First-principles data

A Hf self-interstitial (Hf_{i}) in monoclinic hafnia (No. 14) (charge -1, spin 1/2, about C1 symmetry, nucleus: O with 5 Hf at 2.12 to 2.30 Å, 2.19 Å from the atom with the most spin) was studied in HSE, where its principal ¹⁷O hyperfine value (smallest in size) equals -12.5 MHz, its principal ¹⁷O hyperfine value (middle in size) equals -13.0 MHz, its principal ¹⁷O hyperfine value (largest in size) equals -16.1 MHz and its core-polarization part of the isotropic ¹⁷O hyperfine coupling equals 0.21 MHz.